1. parallel bilayer of HfS2 on H-MoTe2 in AbA CaB stacking, site order bottom to top, uppercase = anion, coherently strained layers: rev-vdW-DF2 (remark: not checked against measurements; rough, as the gap is nearly or fully closed; sensitive to the choice of valence shells) relative energy vs. AbA BcA stacking 32.43 meV per unit cell, interlayer separation measured between the facing planes of atoms 3.318 Å
2. a parallel bilayer of ZrS2 on H-MoTe2 in AbA AbC stacking, sites lettered from the bottom, anions in capitals, strained to a common lattice: rev-vdW-DF2 (remark: not checked against measurements; rough, as the gap is nearly or fully closed; sensitive to the choice of valence shells) relative energy vs. AbA BcA stacking 87.80 meV per unit cell, interlayer separation measured between the facing planes of atoms 3.697 Å
3. bilayer of PtSSe (S-Pt-Se from the bottom) on H-MoTe2 in AbA CaB stacking, site order bottom to top, uppercase = anion, coherently strained layers: optB86b-vdW (remark: not checked against measurements; sensitive to the choice of valence shells) relative energy vs. AbA BcA stacking 22.82 meV per unit cell, interlayer separation measured between the facing planes of atoms 3.089 Å
4. a parallel bilayer of CdI2-type ZnCl2 on H-MoTe2 with its upper layer shifted 5/12 of the cell's long diagonal from AbA AbC stacking, sites lettered from the bottom, anions in capitals, strained to a common lattice, AbA BcA is at 1/3: r²SCAN+rVV10 (remark: not checked against measurements) relative energy vs. AbA BcA stacking 7.06 meV per unit cell, interlayer separation measured between the facing planes of atoms 3.481 Å, electrostatic potential jump from the vacuum below to the vacuum above 124.1 mV
5. parallel bilayer of SnS2 on H-MoTe2 with its upper layer shifted 1/6 of the cell's long diagonal from AbA AbC stacking, sites lettered from the bottom, anions in capitals, strained to a common lattice, AbA BcA is at 1/3: r²SCAN+rVV10 (remark: not checked against measurements; rough, as the gap is nearly or fully closed) relative energy vs. AbA BcA stacking 55.28 meV per unit cell, interlayer separation measured between the facing planes of atoms 3.681 Å, electrostatic potential jump from the vacuum below to the vacuum above -60.6 mV